DFT results

RPBE//rev-vdW-DF2 run on the reaction NH* → H* + N* on Al/Co-terminated CoAl(110) precovered with 14.3 Al per nm², 0.91 nm² cell (remark: the surface itself rearranges) finished: Ea,rev (from separately adsorbed products) = 1.81 eV
optB88-vdW//rev-vdW-DF2 run on SiH4* → SiH3* + H* over Si-terminated tetragonal MoSi2(112) in the presence of 1.8 C6H6 per nm², periodic surface cell of 1.65 square nanometres (remark: the same calculation in rev-vdW-DF2 missed its lab check on clean surfaces' barriers; an adsorbed state may be short-lived) finished: Ea,rev (from separately adsorbed products) = 1.18 eV
optB88-vdW//rev-vdW-DF2 run on the reaction Si2H6* → SiH3SiH2* + H* on Co/Si-terminated CoSi(100) precovered with 1.9 (Cp) per nm², 1.56 nm² cell (remark: the same calculation in rev-vdW-DF2 missed its lab check on clean surfaces' barriers) finished: Ea,rev (from separately adsorbed products) = 0.59 eV, Ea,app (from the gas-phase reactant) = -1.94 eV
RPBE//rev-vdW-DF2 run on CO(ads) → C(ads) + O(ads) on Mo(110) covered with 10.7 F atoms nm⁻², periodic surface cell of 1.12 square nanometres (remark: the layer has a lower arrangement that the search missed) finished: Ea,rev (from separately adsorbed products) = 2.93 eV, TS energy shift, covered minus clean surface, gas-referenced = 0.94 eV
RPBE//rev-vdW-DF2 run on SiH3Cl(ads) → SiH3(ads) + Cl(ads) over EtCp-precovered (1.9 per nm²) Ni/Si-terminated NiSi(111), periodic surface cell of 1.54 square nanometres finished: Ea,rev (from separately adsorbed products) = 1.62 eV, Ea,app (from the gas-phase reactant) = 0.46 eV
RPBE//rev-vdW-DF2 run on SiH2I2(ads) → SiHI2(ads) + H(ads) on Mo3Si(110) (Si termination, Br precoverage 7.4 nm⁻²), periodic surface cell of 1.35 square nanometres (remark: the layer rearranges into a higher form than its reference, and a lower one may exist; an adsorbed state may be short-lived; only an estimate, as no saddle converged) finished: Ea,rev (from separately adsorbed products) = 0.23 eV
optB88-vdW//rev-vdW-DF2 run on NiCl2(ads) → NiCl(ads) + Cl(ads) on NiSi2(111) (Si termination, I precoverage 6.1 nm⁻²), periodic surface cell of 1.15 square nanometres (remark: the same calculation in rev-vdW-DF2 missed its lab check on clean surfaces' barriers; an adsorbed state may be short-lived; further bonds break past the saddle) finished: Ea,rev (from separately adsorbed products) = 0.39 eV
rev-vdW-DF2 run on Al(CH3)3* → Al(CH3)2* + CH3* step on a mixed Al/Ni-terminated NiAl(110) slab carrying 1.2 co-adsorbed iPr-amd per nm², 1.64 nm² cell, iPr-amd: N,N'-diisopropylacetamidinate (remark: this method missed its lab check on clean surfaces' barriers; the saddle has no imaginary mode on a rigid slab) finished: Ea,rev (from separately adsorbed products) = 0.50 eV